DFT results

We ran PBE on Pt substituting for Cu in L10 NiCu (P4/mmm) (1 in 16) and found that its substitutional energy is -0.50 eV.